| compound | symmetry | case | theory | remark | formation energy [eV] |
|---|---|---|---|---|---|
| KZnLaH₆ (potassium zinc lanthanum hydride) | P3m1 | neutral vacant La site, vs. pure elements, 54 atoms/cell | PW91 | doubtful: it includes the strain energy of another functional's geometry | 6.1 |
| VTaC₂ (vanadium tantalum carbide) | P4/mmm | neutral vanadium antisite on the Ta site, vs. pure elements, 32 atoms/cell | DFT (PBE) | doubtful: it includes the strain energy of another functional's geometry | 0.1 |
| Mg2SnSiAs4 | C2 | neutral Si-on-Sn antisite, under -3% of biaxial strain in the (110) plane, 32-atom cell, from the pure elements | DFT (PBEsol) | - | -0.1 |
| Cd4S3Se | P3m1 | neutral S vacancy (site 1 of 3), 32-atom cell, from the pure elements | DFT (PBE) | - | 2.7 |
| Ag4Br3Cl | Pm-3m | neutral Br interstitial, 32-atom cell, from the pure elements | DFT (PBE) | - | 0.9 |
| Sc₂SeTe₂ | - | neutral Te antisite on the Se site in a sheet, vs. pure elements, 35 atoms/cell | SevenNet-l3i5 (machine-learned potential) | - | 1.0 |
| ordered Si₀.₇₅Ge₀.₂₅O₂ | C2 | neutral vacant Si site (site 1 of 2), vs. pure elements, 24 atoms/cell | r2SCAN meta-GGA | - | 16.0 |
| MoTe2 | - | neutral Mo vacancy in a sheet, 36-atom cell, Mo-rich | DFT (PBEsol) | - | 4.1 |
| MgTiCo₆C₂ (magnesium titanium cobalt carbide) | P4/mmm | neutral vacant C site, vs. pure elements, 40 atoms/cell | r2SCAN meta-GGA | doubtful: it includes the strain energy of another functional's geometry | -0.8 |
| Ti₂P (titanium phosphide) | P6̄2m | neutral vacant Ti site (11-fold site), 27-atom cell, P-rich growth conditions | PET-MAD-S 1.6 (machine-learned potential) | - | 0.9 |
| InGa2AlO6 | Cm | neutral Ga vacancy (site 1 of 2), 30-atom cell, from the pure elements | DFT (PBE) | doubtful: it includes the strain energy of another functional's geometry | 8.9 |
| SnPtS2Se2 | P3m1 | neutral Se vacancy (next to 3 Sn), 24-atom cell, from the pure elements | r2SCAN+D3(BJ) | - | 1.5 |
| TiSi (titanium silicide) | Cmmm | neutral H interstitial, 32-atom cell, Ti-rich growth conditions | r2SCAN meta-GGA | doubtful: it includes the strain energy of another functional's geometry | 0.8 |
| W₃Ag intermetallic | P2/m | neutral vacant W site (site 2 of 2), 24-atom cell, Ag-rich growth conditions | MACE-MPA-0 (machine-learned potential) | - | 2.3 |
| ordered In₀.₅Ga₀.₅S | P3̄m1 | neutral Ga antisite on the In site, +0.75% biaxial (0001) strain, 32-atom supercell, elemental reference states | DFT-LDA | doubtful: it includes the strain energy of another functional's geometry | -0.2 |
| LiCrAsBr | P3m1 | neutral vacant As site, vs. pure elements, 36 atoms/cell | PET-OMat-S (machine-learned potential) | - | 2.0 |
| Hf₂Zr₂NbN₅ (hafnium zirconium niobium nitride) | R3m | neutral vacant N site (next to 3 Hf and 3 Nb), vs. pure elements, 40 atoms/cell | DFT (PBE) | doubtful | 2.1 |
| InGa3Al2P6 | Pmm2 | neutral In-on-Ga antisite (site 2 of 2), 24-atom cell, from the pure elements | PET-OMat-S (machine-learned potential) | - | 0.4 |
| TiNb₂Al₉ intermetallic | C2/m | neutral C interstitial, vs. pure elements, 36 atoms/cell | DFT (PBE) | - | 0.9 |
| InBF₄ | Pnma | neutral vacant F site (site 1 of 3), vs. pure elements, 24 atoms/cell | revPBE | doubtful: it includes the strain energy of another functional's geometry | 5.7 |
| willemite-II Si3N4 | I-43d | neutral N interstitial, 28-atom cell, Si-rich | DFT-LDA | doubtful: it includes the strain energy of another functional's geometry | 6.6 |
| SnO₂ (tin oxide) | Cmmm | neutral vacant O site (site 1 of 2), -2.4% biaxial (110) strain, 24-atom supercell, O-rich conditions | DFT (PBE) | - | 3.6 |
| bromargyrite (AgBr) | - | neutral Cu interstitial, 32-atom cell, Ag-rich growth conditions | DFT (PBEsol) | - | 1.5 |
| Ti₈N₅ (titanium nitride) | P4̄m2 | neutral C interstitial, 26-atom cell, Ti-rich growth conditions | DFT (PBEsol) | - | -1.7 |
| MgZnSi2O6 | R3 | neutral Zn-on-Mg antisite, 40-atom cell, from the pure elements | DFT (PBE) | doubtful: it includes the strain energy of another functional's geometry | 2.8 |
| rutile GeO2 | P42/mnm | neutral Ge vacancy, 24-atom cell, Ge-rich | DFT (PBE) | doubtful: it includes the strain energy of another functional's geometry | 11.1 |
| NiPS₃ | C2/m | neutral C interstitial, vs. pure elements, 30 atoms/cell | rev-vdW-DF2 | - | 2.7 |
| beta-MnO2 | P42/mnm | neutral O interstitial, 24-atom cell, Mn-rich | DFT-LDA | doubtful: it includes the strain energy of another functional's geometry | 7.8 |
| γ-GaSe | R3m | neutral Ga vacancy (site 1 of 2), 28-atom cell, Ga-rich | PBE+D3(BJ) | - | 2.4 |
| Ga₂InN₃ (gallium indium nitride) | P3̄m1 | neutral O interstitial, vs. pure elements, 24 atoms/cell | SevenNet-0+D3(BJ) (machine-learned potential) | - | 0.7 |
| TiSi₄C₅ | R3m | neutral vacant C site (site 3 of 5), vs. pure elements, 40 atoms/cell | DFT (PBEsol) | - | 2.2 |
| InGaAsBi | Pmm2 | neutral Bi vacancy, under +2.4% of biaxial strain in the (100) plane ({100} on the underlying tetragonal axes), 32-atom cell, from the pure elements | RPBE+D3 | doubtful: it includes the strain energy of another functional's geometry | 1.3 |